r2SCAN run on MgZr2Rh3 in P4/mmm (remark: doubtful) finished: room-temperature resistivity = 26.1 micro-ohm cm
r2SCAN run on BaRh2Sb in R-3m, no. 166 finished: room-temperature resistivity = 33.2 micro-ohm cm
PBEsol run on LuNiZn4 in P-6m2, no. 187 finished: room-temperature resistivity = 23.7 micro-ohm cm
r2SCAN run on Pt7Al in Fm-3m, on the lattice of Ir7Al finished: room-temperature resistivity = 11.7 micro-ohm cm
PBEsol run on LiCu6Ge in P-6m2, no. 187, cell parameters taken from PdCu6Ge finished: room-temperature resistivity = 9.8 micro-ohm cm
r2SCAN run on MgAgPtZn in F-43m, no. 216 finished: room-temperature resistivity = 6.5 micro-ohm cm
PBEsol run on C40 VSi2 finished: room-temperature resistivity = 47.6 micro-ohm cm [experiment: resistivity = 66.5 μΩ cm (293 K)]
r2SCAN run on NbNiSi in I4/mmm, on the lattice of ZrNiSi finished: room-temperature resistivity = 39.8 micro-ohm cm
PBEsol run on WAl in P4/nmm, no. 129 finished: room-temperature resistivity = 14.9 micro-ohm cm
PBEsol run on bcc K finished: room-temperature resistivity = 6.0 micro-ohm cm [experiment: resistivity = 7 μΩ cm (bcc)]
PBEsol run on ScNbC2 in R-3m, on the lattice of TiNbC2 finished: room-temperature resistivity = 12.8 micro-ohm cm
r2SCAN run on Y2SiTe in I41/amd, no. 141, cell parameters taken from Y2SiSe (remark: doubtful) finished: room-temperature resistivity = 26.8 micro-ohm cm
r2SCAN run on HfW3 in P4/mmm, on the lattice of HfNb3 finished: room-temperature resistivity = 19.4 micro-ohm cm
PBEsol run on Ga3AlN3P in P3m1, no. 156 (remark: doubtful) finished: room-temperature resistivity = 30.8 micro-ohm cm
PBEsol run on IrCu3 in Pmm2, no. 25 finished: room-temperature resistivity = 11.9 micro-ohm cm
r2SCAN run on NbNi2Ga in P4/mmm, no. 123 finished: room-temperature resistivity = 12.9 micro-ohm cm
r2SCAN run on TaTiW3 in I4mm finished: room-temperature resistivity = 12.7 micro-ohm cm
r2SCAN run on PtPd2Au in P4/mmm, no. 123, cell parameters taken from PtPd2Cu finished: room-temperature resistivity = 4.7 micro-ohm cm
PBEsol run on ScZrRuRh in P4mm finished: room-temperature resistivity = 11.7 micro-ohm cm
PBEsol run on Y3CuZn2Al3 in P-62m, no. 189 finished: room-temperature resistivity = 60.1 micro-ohm cm
r2SCAN run on LaNi2Ga in R-3m, no. 166, cell parameters taken from LaNi2Si finished: room-temperature resistivity = 28.6 micro-ohm cm
PBEsol run on Sr2AgSi in Amm2, no. 38 finished: room-temperature resistivity = 45.2 micro-ohm cm
PBEsol run on TaTiZnGa in I-4m2, no. 119 finished: room-temperature resistivity = 21.2 micro-ohm cm
PBEsol run on IrRh2Pt in I-4m2, no. 119 finished: room-temperature resistivity = 7.2 micro-ohm cm